Calculations on the reaction hexyne → C6H9* + H* (by C-H scission; hexyne = 3-hexyne) on bare Ru(0001) (1.01 nm² cell) with r2SCAN+rVV10 (remark: not checked against measurements) yield a ΔE, separated reactants → adsorbed products, annealed surface of -3.83 eV.